{"formula": "alpha-TiO", "xc": "vdW-DF", "remark": "doubtful: it includes the strain energy of another functional's geometry", "formation energy per atom [eV per atom]": -2.69, "observed": "formation enthalpy = -542.7 kJ/mol (monoclinic, 298 K)"}